Calculated properties

Crystal, Symmetry, Method, Result
HfPd2Zn, P4/mmm, DFT-r2SCAN, average Bader volume of Hf 13.0 Å³; average Bader volume of Pd 19.4 Å³; average Bader volume of Zn 13.0 Å³
Pd₈PtTe₂, "C2/m, #12", DFT-r2SCAN, average Bader volume of Pd 15.8 Å³; average Bader volume of Pt 17.8 Å³; average Bader volume of Te 19.9 Å³
FeAgSn₄, "I4/mcm, #140", DFT-r2SCAN, average Bader volume of Fe 14.3 Å³; average Bader volume of Ag 20.0 Å³; average Bader volume of Sn 24.0 Å³
Y2PdS, Cmcm, DFT-r2SCAN, average Bader volume of Y 15.8 Å³; average Bader volume of Pd 29.2 Å³; average Bader volume of S 27.2 Å³
C₁₂H₁₁Br₂NO₄, "P-1, #2", r²SCAN+rVV10, average Bader volume of C 8.8 Å³; average Bader volume of H 6.2 Å³; average Bader volume of O 16.7 Å³; average Bader volume of N 10.2 Å³; average Bader volume of Br 34.7 Å³
calcium hexaaluminate, "P6₃mc, #186", DFT-r2SCAN, average Bader volume of Ca 12.4 Å³; average Bader volume of Al 3.2 Å³; average Bader volume of O 12.7 Å³
EuIr2Ge2, I4/mmm, DFT-r2SCAN, average Bader volume of Eu 18.4 Å³; average Bader volume of Ir 20.7 Å³; average Bader volume of Ge 15.9 Å³
Co₂P₅O₁₅, "P2/c, #13", r²SCAN+U, average Bader volume of Co 8.5 Å³; average Bader volume of P 2.8 Å³; average Bader volume of O 15.5 Å³
LaCo4Si4, I4/m, DFT-r2SCAN, average Bader volume of La 21.4 Å³; average Bader volume of Co 12.7 Å³; average Bader volume of Si 14.0 Å³
ZrPdSi, "P2₁/m, #11", DFT-r2SCAN, average Bader volume of Zr 13.9 Å³; average Bader volume of Pd 18.5 Å³; average Bader volume of Si 16.9 Å³
Ca₃Au₄Zn₂In₂, "P-3m1, #164", DFT-r2SCAN, average Bader volume of Ca 13.9 Å³; average Bader volume of Au 31.3 Å³; average Bader volume of Zn 18.9 Å³; average Bader volume of In 23.9 Å³
Ba₃Al₂Ge₂, "C2/m, #12", DFT-r2SCAN, average Bader volume of Ba 31.0 Å³; average Bader volume of Al 28.2 Å³; average Bader volume of Ge 38.4 Å³